DFT results

hexagonal La2O3 (space group P-3m1), Zr on La's site next to a vacancy of O, charge 0, spin 1/2, on the O site with 4 La at a mean 2.39 Å, about Cs symmetry, nucleus: La with 7 O at 2.37 to 2.77 Å, 5.04 Å from the atom with the most spin
functional: HSE06
remark: hardly checked against measurements for such a metal; this charge is never the stable one; the orbital term is left out, and may be large; the isotropic part lacks core polarization
smallest-magnitude principal value of the ¹³⁹La hyperfine tensor: -4.58 MHz
middle eigenvalue of the ¹³⁹La hyperfine interaction tensor (ordered by absolute value): -9.56 MHz
lanthanum-139 principal hyperfine constant A$_{zz}$ (largest in magnitude): -10.9 MHz

α-Al2O3 (space group R-3c), La on Al's site next to Zr on Al's site, charge +2, spin 1/2, about C1 symmetry, nucleus: La with 11 O at 2.13 to 3.07 Å, part of the defect, 4.13 Å from the atom with the most spin
functional: HSE06
remark: the isotropic part lacks core polarization
smallest-magnitude principal value of the ¹³⁹La hyperfine tensor: -3.14 MHz
middle eigenvalue of the ¹³⁹La hyperfine interaction tensor (ordered by absolute value): -3.75 MHz
lanthanum-139 principal hyperfine constant A$_{zz}$ (largest in magnitude): 140 MHz